compound & space group & functional & result \\
\hline
CaBeZn2S4 & I-42m & DFT-HSE06 & calculated minimum direct energy gap 3.496 eV; optical transition energy (median) 7.394 eV \\
HfZr2Li3 & I4/mmm & DFT-r2SCAN & ΔHf 0.42 eV per atom \\